Calculated properties

Zn2VO4 (space group Imma) by r2SCAN+U and HSE06 → ε(0) 19
Ba2VO(PO4)2 (space group C2/c), T/K = 300 by r2SCAN+U → lattice thermal conductivity along the a axis within a single 100 nm grain 1.1 W/m·K, single-grain lattice thermal conductivity κ_l (b axis, 100 nm grain) 0.72 W/m·K, lattice thermal conductivity along the c axis within a single 100 nm grain 1.5 W/m·K